DFT results

TiN(100) surface without adsorbates, reaction SiMe3(NMe2) → SiMe3* + NMe2* (dissociative adsorption), cell cross-section 1.16 nm² parallel to the surface by RPBE//r²SCAN+rVV10 (remark: not checked against measurements) → reaction energy (from the separated reactants to the product) 1.78 eV, reaction energy (from the separated reactants to the product, at the best site found) 1.11 eV